Calculated properties

Within r2SCAN + T-matrix and Boltzmann transport, an Y substitutional in cubic diamond (carbon) (charge-neutral, 1 unpaired spin) (remark: this method missed its lab check; leaves out scattering by the defect's spin or reorientation; rough, as a distortion around the defect is nearly unstable) is found to have a concentration of defects at which the phonon thermal conductivity at 300 K falls by 10% of 1e+18 cm⁻³ and a concentration of defects at which the phonon thermal conductivity at 300 K falls by 50% of 1.2e+19 cm⁻³.
Sc replacing Si in 3C-carborundum [F-43m, no. 216] (charge state -1, free-carrier scattering neglected) was studied in r2SCAN + T-matrix and Boltzmann transport (remark: this method missed its lab check on dopants that give free carriers; the defect's scattering is probably a little low; may not be converged in the phonon mesh), where its concentration of defects at which the phonon thermal conductivity at 300 K falls by 10% equals 4.5e+18 cm⁻³ and its concentration of defects at which the phonon thermal conductivity at 300 K falls by 50% equals 1.1e+20 cm⁻³.
Within r2SCAN + T-matrix and Boltzmann transport, Re replacing Ge in zinc-blende GeSi (ordered model, q = -1, without phonon-carrier scattering) (remark: this method missed its lab check on dopants that give free carriers; the real, disordered material conducts heat much less well) is found to have a concentration of defects at which the phonon thermal conductivity at 300 K falls by 10% of 2.8e+18 cm⁻³ and a concentration of defects at which the phonon thermal conductivity at 300 K falls by 50% of 4.7e+19 cm⁻³.
P replacing Al in wurtzite aluminium nitride [P6_3mc, no. 186] (charge state 0, orientational average) was studied in HSE06 (partly with r2SCAN force constants) + T-matrix and Boltzmann transport (remark: the same calculation in r2SCAN missed its lab check), where its concentration of defects at which the phonon thermal conductivity at 300 K falls by 10% equals 3.4e+18 cm⁻³ and its concentration of defects at which the phonon thermal conductivity at 300 K falls by 50% equals 5.9e+19 cm⁻³.
Br on Si's site in diamond cubic Si [Fd-3m] (charge +1, no free-carrier scattering) was studied in r2SCAN + T-matrix and Boltzmann transport (remark: this method missed its lab check on dopants that give free carriers; rough, as its electronic state depends on the k-points), where its concentration of defects at which the phonon thermal conductivity at 300 K falls by 10% equals 2.2e+18 cm⁻³ and its concentration of defects at which the phonon thermal conductivity at 300 K falls by 50% equals 4.9e+19 cm⁻³.
Within HSE06 (partly with r2SCAN force constants) + T-matrix and Boltzmann transport, Be on B's site in cubic BAs [F-43m] (charge -1, no free-carrier scattering) (remark: the same calculation in r2SCAN missed its lab check on dopants that give free carriers) is found to have a concentration of defects at which the phonon thermal conductivity at 300 K falls by 10% of 1.4e+18 cm⁻³ and a concentration of defects at which the phonon thermal conductivity at 300 K falls by 50% of 1.6e+19 cm⁻³.
Within r2SCAN + T-matrix and Boltzmann transport, B replacing Ga in zinc-blende gallium(III) antimonide (charge-neutral) (remark: this method missed its lab check) is found to have a concentration of defects at which the phonon thermal conductivity at 300 K falls by 10% of 2.3e+19 cm⁻³ and a concentration of defects at which the phonon thermal conductivity at 300 K falls by 50% of 3.4e+20 cm⁻³.
Within PBEsol (partly with r2SCAN force constants) + T-matrix and Boltzmann transport, Mg replacing In in ZnInGaO4 (IGZO) [R3m, no. 160] (ordered approximant, +1 charged defect, excl. free-carrier scattering, directional avg.) (remark: the same calculation in r2SCAN missed its lab check on dopants that give free carriers; the defect's scattering is probably a little low; the real, disordered material conducts heat much less well) is found to have a concentration of defects at which the phonon thermal conductivity at 300 K falls by 10% of 2.5e+19 cm⁻³ and a concentration of defects at which the phonon thermal conductivity at 300 K falls by 50% of 4.4e+20 cm⁻³.